DFT results

ordered ZnS0.5Se0.5 (space group P3m1), (0001) in-plane biaxial strain of +1.6%, no out-of-plane cell relaxation
functional: HSE06@PBE
computed E_gap: 2.55 eV